Sc3InAl2N6 [Cm], -1.5% biaxial strain in the (001) plane; r2SCAN+D3(BJ); mean electron effective mass: 0.49 electron masses
O₅SbTa [Pm], (001) in-plane biaxial strain of -1.5%; DFT (PBEsol); static dielectric constant: 19
3R-MoS₂ [R3m], under uniaxial strain of +3.6% in the [112̄0] direction; PBE+D3(BJ); lowest optical phonon at the zone centre (negative if imaginary): 280.6 cm⁻¹
BeTa₂ [I4/mcm]; DFT (PBEsol); density of states within about 0.2 eV of the Fermi level: 0.698 states/eV per atom; Drude plasma energy (mean over directions): 4.368 eV; Drude plasma energy (in the basal plane): 3.889 eV; Drude plasma energy (along c): 5.196 eV; resistivity times mean free path, ρλ (mean over directions): 10.40 10⁻¹⁶ Ω m²; resistivity times mean free path, ρλ (in the basal plane): 13.42 10⁻¹⁶ Ω m²
Cs2Au2Br5Cl [Fmm2]; r2SCAN meta-GGA; computed band gap: 0.9 eV
ClCuInP [P2/m], under 3 GPa; DFT (PBE); density of states within about 0.4 eV of the Fermi level: 0.274 states/eV per atom
perovskite RbMnF3 [Pm-3m], +0.8% biaxial strain in the (001) plane; r2SCAN meta-GGA; density: 4.300 g/cm³; mean distance to the nearest neighbour: 2.291 Å; shortest distance from Rb to its first shell of neighbours: 2.991 Å; longest distance from Rb to its first shell of neighbours: 3.012 Å; strain normal to the (001) plane: -0.559 % [experiment: unstrained RbMnF3 (Pm-3m): density = 4.3 g/cm³ (298 K, X-ray density)]
Fe₂Ge₂La [I4/mmm]; RPBE; volume: 18 Å³ per atom
Sb2SeTe2, sheet; HSE06 hybrid DFT; electron affinity: 4.4 eV
LiNbO₃ [C2/m], under uniaxial strain of -0.8% in the [010] direction; DFT (PBEsol); energy relative to the unstrained cell: 0.409 meV/atom; uniaxial stress, positive in tension: -1.253 GPa
ordered Ta₀.₅Nb₀.₅N [Pmm2], strained +4.5% in shear between [100] and [001]; MACE-MPA-0 (machine-learned potential); energy relative to the unstrained cell: 8.834 meV/atom; shear stress: 5.722 GPa
Al₃PSb₂ [I4̄m2]; SevenNet-0 (machine-learned potential) (remark: without LO-TO splitting); highest zone-center phonon frequency: 357 cm⁻¹